{"formula": "CuAl5O8", "sg": "F-43m, cubic", "xc": "r2SCAN", "volume [A^3/atom]": 9}
{"formula": "Ni3Pt3Rh4Ir2O18", "sg": "P3, trigonal", "xc": "r2SCAN+U", "G [GPa]": 97, "E [GPa]": 256}